Calculated properties

When a free-standing (111) film of 4 cation layers cut from polar orthorhombic (Pca21) ZrO2 (polar axis c, with 1 × (OH⁻ added on the positive face and H⁺ added on the negative face) per 46 Å² cell) is calculated with r²SCAN+rVV10 (remark: not checked against measurements; sensitive to the arrangement of H; the k-mesh can miss a band edge), the electron affinity (from the bulk band edge, polarization's positive face) is 2.49 eV and the electron affinity (from the bulk band edge, polarization's negative face) is 2.15 eV. We ran harmonic transition-state theory on rev-vdW-DF2 on the surface reaction SiH3CH3(ads) → SiH2CH3(ads) + H(ads) on ScSi(010) with mixed Sc/Si termination (c < a < b) (remark: this method missed its lab check on barriers; the program warned about an electronic state) and found that its log10 of the backward rate constant in s⁻¹ (300 °C, per site at unit coverages) is 9.8. We ran scalar-relativistic r²SCAN on a free P⁰ atom (most stable state found in spin-polarized calculations) and found that its net number of unpaired spins is 3 and its highest occupied orbital energy is -6.68 eV. We ran PBE0-D3(BJ) on r²SCAN+rVV10 geometries on the reaction Hf-N + NH3 → Hf-NH2 + H-N of one molecule with one Hf-N bond in vitreous Hf2Si2O5N2 (mean value for 3 representative bonds) (remark: the same calculation in r2SCAN+rVV10 missed its lab check on reaction energies; a learned potential made the glass; the search is unsure in glasses with a metal; at some sites the attacked bond doesn't fully break; at some sites it includes a lasting rearrangement of the glass) and found that its reaction energy (from the free gas and the empty glass, negative if favourable) is 0.29 eV. When SiH4 on the α-cristobalite SiO2(101) facet with 4.9 NH2 moieties per nm² (0.61 intact molecules per nm²) is calculated with rev-vdW-DF2//r²SCAN+rVV10 (remark: not checked against measurements; the surface is metastable, as it has a lower form), the adsorption energy (negative if bound) is -0.20 eV. When a single gas-phase pair of neutral Se and Pd atoms (lowest state found, classical two-body scattering using the repulsive portion of V(R), COM collision energy) is calculated with scalar-relativistic r²SCAN (remark: not checked against measurements), the momentum-transfer cross section (at 100 eV) is 4.43 Å², the momentum-transfer cross section (at 300 eV) is 2.92 Å², the momentum-transfer cross section (at 1000 eV) is 1.61 Å² and the momentum-transfer cross section (at 3000 eV) is 0.846 Å². When Lu2Ni2Al (Immm, #71) (structure optimized with r2SCAN, axes chosen so that c > b > a) is calculated with DFT-PBEsol, the mean Fermi velocity is 4.77 ×10⁵ m/s. When Au/Mo(110) (single adatom) is calculated with transition-state theory on r²SCAN+rVV10 (remark: this method missed its lab check on barriers), the rate per path of hopping in the easiest direction (25 °C) is 6.7e+07 s⁻¹, the rate per path of hopping in the easiest direction (100 °C) is 4.3e+08 s⁻¹, the rate per path of hopping in the easiest direction (250 °C) is 3.5e+09 s⁻¹ and the rate per path of hopping in the easiest direction (400 °C) is 1.1e+10 s⁻¹. We ran r²SCAN+rVV10 on a top Cu atom (originally bonded to 4 Cl) carrying 2 NH3 on CuCl2(001) (1.67 nm² cell) (remark: a lower magnetic state may exist; a state may be metastable) and found that its Bader charge of the Cu atom is 1.05 e, its total Bader charge of the ligands is 0.33 e, its outward displacement of the Cu atom is 2.41 Å, its length of the Cu atom's shortest bond to the surface is 2.29 Å and its number of the Cu atom's remaining bonds to the surface is 3. We ran LAK + defect scattering theory on Mg on Al's site in NiAl (Pm-3m) (remark: not checked against measurements) and found that its residual resistivity in the dilute limit is 0.881 μΩ cm per at.%. We ran r²SCAN+rVV10 with PBEsol's Born charges and ε∞ on SrTiO3 (perovskite, 4 f.u. cell, 1 Zr in place of Ti) (stress-free, space group P1, pseudocubic axes a ≤ b ≤ c, single domain at 0 K and fixed strain) (remark: this method missed its lab check; the cell is polar, so this may be a frozen ferroelectric's response; its symmetry isn't settled; omits the quantum motion that keeps real SrTiO3 non-polar) and found that its lowest principal static permittivity is 47.2, its middle principal static permittivity is 159 and its highest principal static permittivity is 212. We ran r²SCAN+rVV10 on a free-standing (001) film of 5 cation layers cut from β (C2/m) Ga2O3 (indexed on a 12.2 × 3.0 × 5.8 Å cell, bare) (remark: not checked against measurements) and found that its mean bond length of O bound to 2 cations (at the face with the higher vacuum level) is 1.80 Å, its mean Bader charge of O bound to 2 cations (at the face with the higher vacuum level) is -1.20 e, its mean bond length of O bound to 3 cations (at the face with the higher vacuum level) is 1.88 Å and its mean Bader charge of O bound to 3 cations (at the face with the higher vacuum level) is -1.30 e. We ran ωB97M-V//ωB97X-D3(BJ) on gas-phase fragmentation of the SiFBrI⁻ anion to SiBrI⁻ and atomic fluorine (remark: not checked against measurements) and found that its dissociation energy at 0 K is 6.18 eV. We ran DFT-r2SCAN on wurtzite-structure AlN containing 16.7 at.% calcium and 16.7 at.% germanium relative to total cations (0 GPa, Al32Ca8Ge8N48 quasirandom supercell, single configuration) (remark: the same calculation in r2SCAN+rVV10 missed its lab check) and found that its electromechanical coupling kt² is 4.1 %. We ran HSE06 ΔSCF on r²SCAN geometries on In substituting for Sn in rutile tin(IV) oxide (P42/mnm, #136) (charge -1, atom: O with 2 Sn at 2.01 to 2.03 Å and 1 In at 2.15 Å, 2.1 Å from the defect) (remark: such values missed their lab check) and found that its core-level O 1s binding-energy shift (relative to the perfect crystal) is -0.80 eV. When a single gas-phase pair of neutral Cl and Mn atoms (b = 0 trajectory on the lowest electronic state found, as a function of relative translational energy) is calculated with scalar-relativistic PBE0 (remark: not checked against measurements), the distance of closest approach (at 1 eV) is 1.627 Å, the distance of closest approach (at 3 eV) is 1.551 Å, the distance of closest approach (at 10 eV) is 1.391 Å, the distance of closest approach (at 30 eV) is 1.175 Å, the distance of closest approach (at 100 eV) is 0.903 Å and the distance of closest approach (at 300 eV) is 0.695 Å. We ran DD-PBE0 on HSE06 geometries on Si substituting for Hf in ordered Hf0.5Zr0.5O2 (Pc, #7) (polar orthorhombic phase, Hf and Zr in alternate (001) planes, charge -1, spin 1/2, about C1 symmetry, nucleus: Hf with 7 O at 2.11 to 2.26 Å, 3.28 Å from the atom with the most spin) and found that its net spin on the atom (in its Voronoi cell) is 0.007 electrons. We ran r²SCAN + Boltzmann transport with a constant mean free path on Heusler LiIrGa2 (structure optimized with r2SCAN) (remark: this method missed its lab check) and found that its ordinary weak-field Hall coefficient at 295 K (negative if electron-like) is 0.400 ×10⁻¹⁰ m³/C. We ran a collision-limit estimate on ωB97M(2)//PBE0-D3(BJ) on the gas-phase reaction SbPhCl2 → SbCl2 + Ph (remark: not checked against measurements) and found that its log10 of an upper bound on the high-pressure rate constant in s⁻¹ (200 °C) is -13.3, its log10 of an upper bound on the high-pressure rate constant in s⁻¹ (300 °C) is -7.7 and its log10 of an upper bound on the high-pressure rate constant in s⁻¹ (400 °C) is -3.7. When HCl-treated bixbyite In2O3(111) (bare before treatment, 5.1 HCl/nm² adsorbed) (surface unit cell of 1.78 nm²) is calculated with r²SCAN+rVV10 (remark: a rebuilt layer, which a real surface needn't reach; from a provisional projection), the mean ICOHP of the intact back bonds to O before the modification (surface In bonded to 1 Cl of the added atoms) is -3.71 eV and the mean ICOHP of the intact back bonds to O after the modification (surface In bonded to 1 Cl of the added atoms) is -3.44 eV. We ran r²SCAN+rVV10 on the band of the antisymmetric N-H stretch of weakly hydrogen-bonded NH2 bonded to Si (2 modes per cell) at the reacting site before the step N-H* + SiMe3Cl → N-SiMe3* + HCl on (0001) face of beta-Si3N4 carrying 6.0 NH2 sites and 6.0 NH sites per nm² (1.5 nm² supercell) (remark: such values missed their lab check in r2SCAN+rVV10) and found that its harmonic wavenumber (intensity-weighted mean) is 3600 cm-1 and its harmonic wavenumber with D in place of H is 2654 cm-1. We ran DD-PBE0 on H_O in a-InGaZnO4 (cooling rate 270 K/ps) (averaged across sites) (remark: a learned potential made the glass; not checked against measurements) and found that its reaction energy per H of filling the vacancy from H2 gas (negative if favourable) (charge 0 when empty and +1 when filled, Fermi level at the conduction band minimum) is -0.02 eV and its reaction energy per H of filling the vacancy from H2 gas (negative if favourable) (charge +2 when empty and +1 when filled, Fermi level at the conduction band minimum) is -1.03 eV. We ran transition-state theory on r²SCAN+rVV10 on the reaction O-H* + Ru(tmm)(CO)3 → O-Ru(CO)3(tmm·H)* (Ru(tmm)(CO)3 = tricarbonyl(trimethylenemethane)ruthenium) at a full inhibitor layer of (dimethylamino)trimethylsilane (bound by SiMe3(NMe2) + H* → SiC3H9* + C2H7N; 3.9 per nm²) on a-Ta2O5 slab with 4.7 surface OH per nm² (surface cell area 1.27 nm², p = 10 Pa) (remark: not checked against measurements; a structure isn't fully relaxed; from a constrained structure, not a true saddle; one patch of a glass that a learned potential made; the final products' energy is unknown; the slab has a lower form; with estimated vibrations) and found that its log10 of the net rate per site in s⁻¹, ignoring competing reactions (150 °C) is -67.7, its log10 of the net rate per site in s⁻¹, ignoring competing reactions (250 °C) is -54.9 and its log10 of the net rate per site in s⁻¹, ignoring competing reactions (350 °C) is -46.2. When Cu self-diffusion in bulk Cu is calculated with r²SCAN+rVV10 (remark: the same calculation in r2SCAN missed its lab check), the formation energy of the Cu vacancy is 1.26 eV and the formation energy of the Cu self-interstitial is 3.66 eV.